Computed values

At the r2SCAN level, a neutral C vacancy (site 4 of 5) in MoSi4C5 (P3m1) (40-atom cell) (remark: doubtful: the average over energy may be far from the value at the Fermi level itself, and can even change the other way) shows a density of states within about 0.4 eV of the Fermi energy of 0.239 states/eV per atom. At the LDA level, a Pb substitutional on Sb in tetragonal Nb3Sb (P4_2/mmc) (12.5% Pb doping, -2.4% biaxial strain in the (001) plane) shows a cell length a of 5.078 Å, a lattice constant c of 5.318 Å, a mean dopant–neighbour distance over the 12 closest atoms of 2.908 Å and a volume change per atom of 0.525 %. At the MACE-MPA-0 (machine-learned potential) level, the (010) surface of delta-dinickel silicide (7.4 Å thick layer) shows a surface formation energy of 2.10 J/m². At the PBE level, the (001) surface of MnWO4 (P2/c) (5.0 Å film) shows a magnetic moment per atom of 0.83 μ_B/atom. At the PBEsol level, the (010) surface of monoclinic In2Ga2P3Bi (Cm) (6.1 Å thick layer) shows an average nearest-neighbor distance of 2.452 Å, a separation of the film's two opposite outermost atomic planes of 5.183 Å and a minimum distance between any two atoms of 2.330 Å. According to PBEsol, a Pd substitutional on Co in tetragonal dicobalt boride (I4/mcm) (doped with 6.25% palladium) (remark: doubtful) has a total spin moment m_s of the cell of 14.8 Bohr magnetons. At the PBE level, a neutral Pt-on-Au antisite (next to 4 Au and 8 Pt) in Pt5Au3 (I4/mmm) (32-atom cell, Au-rich) shows a formation energy E_f of -0.12 eV. According to PBEsol, the (111) surface of PtCu3 (Pm-3m) (4.3 Å film) (remark: doubtful: it includes the strain energy of another functional's geometry) has a surface formation energy of 1.77 J/m².